Computed values

amorphous InGaZnO4 of low density (5.24 g/cm³), Zn atom (bonded to 4 O at 1.94 to 2.07 Å), defect-free, quenched sample 4 by LAK on r2SCAN geometries (remark: such values missed their lab check; a learned potential made the glass) → quadrupole coupling C_Q of ⁶⁷Zn 20.8 MHz
a-In–Ga–Zn–O with cation ratio In:Ga:Zn = 1:2:1, Zn atom (bonded to 3 O and 1 H; to 4 O without the defect; 1.71 Å from the defect) at an O vacancy holding one H (charge -1; as H on metal; the missing O was bonded to 1 Ga and 3 Zn; nearest metals Zn at 1.7 Å, Zn at 1.8 Å, Zn at 2.3 Å, Ga at 2.8 Å and In at 3.5 Å) by LAK on r2SCAN geometries (remark: such values missed their lab check; a learned potential made the glass; metals trap two of the electrons, and in HSE06 such forms are almost never as stable as charge +1) → quadrupole coupling C_Q of ⁶⁷Zn 21.8 MHz